Calculated properties

Q: What does r²SCAN give for CaCu$_{5}$In (R$\bar{3}$m)?
A: The density of states at the Fermi level is 0.38 per eV per atom.

Task: estimate the r²SCAN result for YScGe (P-62m).
Answer: unscreened intraband plasma energy 1.82 eV, lowest unscreened intraband plasma energy over electric-field directions 1.34 eV, lowest plasmon energy 14.80 eV, solar absorptance at zero transmittance 55 %, visible transmittance T$_{vis}$ at a film thickness of 10 nm 28 % and spectral width of the hyperbolic regime 0.00 eV